Task: estimate the PET-MAD-S 1.6 (machine-learned potential) result for the neutral Au vacancy in PtPd$_3$Au$_2$ [P4/mmm, #123] (24-atom cell, from the pure elements).
Answer: E$_{form}$ 1.31 eV

Task: estimate the PBEsol+DMFT result for Hf substituting for Ta in Ta$_2$Mn$_3$Ge [R-3m, #166] (1 in 8).
Answer: largest long-lived d-shell local moment in the paramagnetic state 1.249 μB and largest equal-time local magnetic moment of any d shell 2.325 μB